## W2Si3As3TeS3 (P-6), temperature: 300
Boltzmann equation in r²SCAN+rVV10 results
isotropic average of the lattice thermal conductivity tensor at 300 K (Boltzmann transport, r2SCAN meta-GGA): 42.66 W/m-K
mean fractional phonon linewidth at T = 300 K from r²SCAN Boltzmann transport calculations: 0.21 %
wave-like tunneling fraction of the lattice thermal conductivity at 300 K from the Boltzmann transport equation with r2SCAN: 0.44 %

## tetragonal Zn2PtO3 (zinc platinum oxide) (P-4m2)
r2SCAN meta-GGA results
formation energy per atom: -1.21 eV/atom

## Co4Be17Al3 (I-42m)
r2SCAN meta-GGA results
density ρ: 3.80 g/cc
decomposition energy (negative if stable): 5 meV/atom
atomization energy per atom: 4.21 eV/atom
D(EF): 0.17 per eV per atom

## tetragonal aluminum antimonate (AlSbO4) (P-421m)
HSE06 hybrid DFT results
magnetic moment: 0.00 μB/atom

## monoclinic Sr3Hg3Sb4 (strontium mercury antimonide) (P2/m)
Boltzmann equation in r²SCAN results
wave-like tunneling fraction of the lattice thermal conductivity at 300 K from the Boltzmann transport equation with r2SCAN: 29.13 %
mean fractional phonon linewidth at T = 300 K from r²SCAN Boltzmann transport calculations: 5.29 %

## tetragonal Mn-Pd compound MnPd8 (I4/mmm)
r2SCAN meta-GGA results
V/N: 14.9 Å³ per atom

## cubic In8GeO8 (Fm-3m), (111)-oriented surface
DFT (PBEsol) results
work function: 4.24 eV

## tetragonal Cu3NbO4 (copper niobium oxide) (I-42m)
r²SCAN+U results
formation energy per atom: -1.50 eV/atom

## Na4AgAlTe4 (Pbca)
r²SCAN+rVV10 results
G: 6 GPa
elastic modulus: 16 GPa

## Sr3TiV2O9 (P-3m1)
r2SCAN meta-GGA results
G: 119 GPa
elastic modulus: 296 GPa

## monoclinic AgNpO4 (silver neptunium oxide) (P21/c)
HSE06 hybrid DFT results
calculated direct gap Eg^dir: 2.51 eV
bandgap calculated with spin–orbit coupling (SOC): 2.04 eV

## Li2MgMn3GeAs2 (P4/nmm), (001) surface
r2SCAN meta-GGA results
surface energy: 0.38 J m⁻²